Computed values

Within DFT-r2SCAN, polar orthorhombic (Pca21) HfO2 with Sm on 6.25% of the cation sites and compensating vacancies on 1.56% of the O sites (stress-free, one quasi-random Hf30Sm2O63 cell, uniform polarization reversal with the polar and spacer layers swapping roles) (remark: not checked against measurements) is found to have an energy of the reversed state relative to the start, with the dopants left in place of 20.2 meV per formula unit and a spontaneous polarization (half the charge switched along c) of 46.3 μC/cm².

polar orthorhombic (Pca21) HfO2 with Y on 6.25% of the cation sites and Nb on 6.25% of the cation sites (mechanically free, single SQS configuration Hf28Y2Nb2O64, uniform polarization flip, spacer layers turn polar and polar layers turn into spacers) was studied in DFT (LDA) (remark: not checked against measurements), where its energy of the reversed state relative to the start, with the dopants left in place equals -1.3 meV per formula unit and its spontaneous polarization (half the charge switched along c) equals 56.6 μC/cm².

Within r²SCAN+rVV10, polar orthorhombic (Pca21) ZrO2 with Ti on 18.8% of the cation sites (mechanically free, single SQS configuration Zr26Ti6O64, uniform polarization flip, spacer layers turn polar and polar layers turn into spacers) (remark: not checked against measurements) is found to have an energy of the reversed state relative to the start, with the dopants left in place of -10.7 meV per formula unit and a spontaneous polarization (half the charge switched along c) of 44.8 μC/cm².

HfO2 in the polar orthorhombic Pca2_1 structure with La replacing 3.12% and Gd replacing 3.12% of the cations, charge-balanced by vacancies on 1.56% of the O sites (mechanically free, single SQS configuration Hf30LaGdO63, uniform polarization flip, spacer layers turn polar and polar layers turn into spacers) was studied in r²SCAN+rVV10 (remark: not checked against measurements), where its energy of the reversed state relative to the start, with the dopants left in place equals 19.1 meV per formula unit and its spontaneous polarization (half the charge switched along c) equals 48.4 μC/cm².

polar orthorhombic (Pca21) HfO2 with Lu on 3.12% of the cation sites and Ta on 3.12% of the cation sites (mechanically free, single SQS configuration Hf30LuTaO64, uniform polarization flip, spacer layers turn polar and polar layers turn into spacers) was studied in DFT (LDA) (remark: not checked against measurements), where its energy of the reversed state relative to the start, with the dopants left in place equals 0.0 meV per formula unit and its spontaneous polarization (half the charge switched along c) equals 56.8 μC/cm².

Within r²SCAN+rVV10, ZrO2 in the polar orthorhombic Pca2_1 structure with La replacing 3.12% and Al replacing 3.12% of the cations, charge-balanced by vacancies on 1.56% of the O sites (mechanically free, single SQS configuration Zr30LaAlO63, uniform polarization flip, spacer layers turn polar and polar layers turn into spacers) (remark: not checked against measurements) is found to have an energy of the reversed state relative to the start, with the dopants left in place of 17.3 meV per formula unit and a spontaneous polarization (half the charge switched along c) of 47.5 μC/cm².

orthorhombic Pca2_1 Hf0.5Zr0.5O2 doped with Sn on 6.25% of the cation sites, with uncompensated vacancies on 1.56% of the O sites (mechanically free, single SQS configuration Hf15Zr15Sn2O63, uniform polarization flip, spacer layers turn polar and polar layers turn into spacers) was studied in DFT-PBEsol (remark: not checked against measurements), where its energy of the reversed state relative to the start, with the dopants left in place equals 18.6 meV per formula unit and its spontaneous polarization (half the charge switched along c) equals 50.7 μC/cm².

polar orthorhombic (Pca21) Hf0.5Zr0.5O2 with Ti on 6.25% of the cation sites ((001) film at +2% biaxial strain, one quasi-random Hf15Zr15Ti2O64 cell, uniform polarization reversal with the polar and spacer layers swapping roles) was studied in r²SCAN+rVV10 (remark: not checked against measurements), where its energy of the reversed state relative to the start, with the dopants left in place equals -0.2 meV per formula unit and its spontaneous polarization (half the charge switched along c) equals 42.6 μC/cm².

polar orthorhombic (Pca21) HfO2 with Si on 6.25% of the cation sites (ε = -1% (biaxial), (111) film, Hf30Si2O64 SQS supercell, uniform P reversal, spacer and polar layers trading places) was studied in DFT-r2SCAN (remark: not checked against measurements), where its energy of the reversed state relative to the start, with the dopants left in place equals 0.0 meV per formula unit and its spontaneous polarization (half the charge switched along c) equals 36.1 μC/cm².

orthorhombic Pca2_1 HfO2 doped with Si on 6.25% of the cation sites, with uncompensated vacancies on 1.56% of the O sites (mechanically free, single SQS configuration Hf30Si2O63, uniform polarization flip, spacer layers turn polar and polar layers turn into spacers) was studied in DFT (LDA) (remark: not checked against measurements), where its energy of the reversed state relative to the start, with the dopants left in place equals 27.7 meV per formula unit and its spontaneous polarization (half the charge switched along c) equals 46.1 μC/cm².

Within DFT-PBEsol, polar orthorhombic (Pca21) ZrO2 with Y on 6.25% of the cation sites and compensating vacancies on 1.56% of the O sites ((001) film at +3% biaxial strain, one quasi-random Zr30Y2O63 cell, uniform polarization reversal through the tetragonal structure) (remark: not checked against measurements; the tetragonal structure is no minimum here, so the path may pass by others) is found to have an energy of the reversed state relative to the start, with the dopants left in place of 10.7 meV per formula unit and a spontaneous polarization (half the charge switched along c) of 37.4 μC/cm².

Within DFT-PBEsol, polar orthorhombic (Pca21) HfO2 with Sc on 3.12% of the cation sites and Nb on 3.12% of the cation sites (mechanically free, single SQS configuration Hf30ScNbO64, uniform polarization flip, spacer layers turn polar and polar layers turn into spacers) (remark: not checked against measurements) is found to have an energy of the reversed state relative to the start, with the dopants left in place of -0.1 meV per formula unit and a spontaneous polarization (half the charge switched along c) of 54.5 μC/cm².